DFT results

Crystal, Case, Theory, Remark, Gallium-71 quadrupolar coupling C_Q [MHz], Quadrupolar asymmetry
reduced-density amorphous InGaZnO4 (ρ = 4.75 g cm⁻³), "Ga atom (neighbours O at 1.81, 1.83, 1.86 and 1.94 Å; nearest metal Zn at 2.90 Å; 2.38 Å from the defect) at interstitial H (charge +1; as a hydroxyl; nearest metals Ga at 2.4 Å, Ga at 2.6 Å, Zn at 2.7 Å, Zn at 2.9 Å and In at 3.2 Å)", r2SCAN, such values missed their lab check; a learned potential made the glass, 20.8, 0.22